Simulation summary

binary-encounter-Bethe (BEB) theory on Hartree-Fock orbitals with an ωB97M-V threshold predicts that gaseous HfCp(NH2)2 (name: diamido(cyclopentadienyl)hafnium) (remark: not checked against measurements; Hartree-Fock's electronic state may differ from DFT's) has a 50 eV total electron ionisation (EI) cross-section of 20.1 Å², a 70 eV total electron ionisation (EI) cross-section of 21.0 Å², a 100 eV total electron ionisation (EI) cross-section of 20.3 Å², a 200 eV total electron ionisation (EI) cross-section of 16.0 Å², a 500 eV total electron ionisation (EI) cross-section of 9.38 Å² and a 1000 eV total electron ionisation (EI) cross-section of 5.68 Å².

binary-encounter-Bethe (BEB) theory on Hartree-Fock orbitals with an ωB97M-V threshold gives gaseous InH2(NEtMe) (name: (ethylmethylamido)dihydridoindium) (remark: not checked against measurements) a 50 eV total electron ionisation (EI) cross-section of 14.5 Å², a 70 eV total electron ionisation (EI) cross-section of 15.4 Å², a 100 eV total electron ionisation (EI) cross-section of 15.0 Å², a 200 eV total electron ionisation (EI) cross-section of 12.1 Å², a 500 eV total electron ionisation (EI) cross-section of 7.23 Å² and a 1000 eV total electron ionisation (EI) cross-section of 4.43 Å².

binary-encounter-Bethe (BEB) theory on Hartree-Fock orbitals with an ωB97M-V threshold gives gaseous Si(nPr)(OMe)2 (name: dimethoxo(propyl)silicon) (remark: not checked against measurements) a 50 eV total electron ionisation (EI) cross-section of 17.9 Å², a 70 eV total electron ionisation (EI) cross-section of 19.2 Å², a 100 eV total electron ionisation (EI) cross-section of 19.0 Å², a 200 eV total electron ionisation (EI) cross-section of 15.3 Å², a 500 eV total electron ionisation (EI) cross-section of 9.07 Å² and a 1000 eV total electron ionisation (EI) cross-section of 5.52 Å².

binary-encounter-Bethe (BEB) theory on Hartree-Fock orbitals with an ωB97M-V threshold gives gaseous Mn(O2CH) (name: (formato)manganese) (remark: not checked against measurements; Hartree-Fock's electronic state may differ from DFT's) a 50 eV total electron ionisation (EI) cross-section of 6.92 Å², a 70 eV total electron ionisation (EI) cross-section of 7.54 Å², a 100 eV total electron ionisation (EI) cross-section of 7.64 Å², a 200 eV total electron ionisation (EI) cross-section of 6.60 Å², a 500 eV total electron ionisation (EI) cross-section of 4.22 Å² and a 1000 eV total electron ionisation (EI) cross-section of 2.66 Å².

binary-encounter-Bethe (BEB) theory on Hartree-Fock orbitals with an ωB97M-V threshold predicts that gaseous Mo(OH) (name: hydroxomolybdenum) (remark: not checked against measurements; Hartree-Fock's electronic state may differ from DFT's) has a 50 eV total electron ionisation (EI) cross-section of 7.15 Å², a 70 eV total electron ionisation (EI) cross-section of 7.44 Å², a 100 eV total electron ionisation (EI) cross-section of 7.24 Å², a 200 eV total electron ionisation (EI) cross-section of 5.85 Å², a 500 eV total electron ionisation (EI) cross-section of 3.52 Å² and a 1000 eV total electron ionisation (EI) cross-section of 2.15 Å².

binary-encounter-Bethe (BEB) theory on Hartree-Fock orbitals with an ωB97M-V threshold predicts that gaseous Mo(C4H6)(CO) (name: (butadiene)(carbonyl)molybdenum) (remark: not checked against measurements; Hartree-Fock's electronic state may differ from DFT's) has a 50 eV total electron ionisation (EI) cross-section of 18.8 Å², a 70 eV total electron ionisation (EI) cross-section of 19.6 Å², a 100 eV total electron ionisation (EI) cross-section of 18.9 Å², a 200 eV total electron ionisation (EI) cross-section of 15.0 Å², a 500 eV total electron ionisation (EI) cross-section of 8.81 Å² and a 1000 eV total electron ionisation (EI) cross-section of 5.35 Å².

binary-encounter-Bethe (BEB) theory on Hartree-Fock orbitals with an ωB97M-V threshold predicts that gaseous C5Me5H (name: pentamethylcyclopentadiene) (remark: not checked against measurements) has a 50 eV total electron ionisation (EI) cross-section of 22.9 Å², a 70 eV total electron ionisation (EI) cross-section of 24.4 Å², a 100 eV total electron ionisation (EI) cross-section of 23.7 Å², a 200 eV total electron ionisation (EI) cross-section of 18.7 Å², a 500 eV total electron ionisation (EI) cross-section of 10.9 Å² and a 1000 eV total electron ionisation (EI) cross-section of 6.60 Å².

binary-encounter-Bethe (BEB) theory on Hartree-Fock orbitals with an ωB97M-V threshold gives gaseous InMe(CF3) (name: methyl(trifluoromethyl)indium) (remark: not checked against measurements) a 50 eV total electron ionisation (EI) cross-section of 9.39 Å², a 70 eV total electron ionisation (EI) cross-section of 10.6 Å², a 100 eV total electron ionisation (EI) cross-section of 10.9 Å², a 200 eV total electron ionisation (EI) cross-section of 9.59 Å², a 500 eV total electron ionisation (EI) cross-section of 6.18 Å² and a 1000 eV total electron ionisation (EI) cross-section of 3.91 Å².